KFe3Ti3NbO12 in R3 by derived from displacements and Berry phases for the dielectric response (r2SCAN+U) => mean frequency of the polar vibrations 85 cm⁻¹
GdTiMoO6 in Pmc21 by derived from displacements and Berry phases for the dielectric response (r2SCAN+U) => mean frequency of the polar vibrations 48 cm⁻¹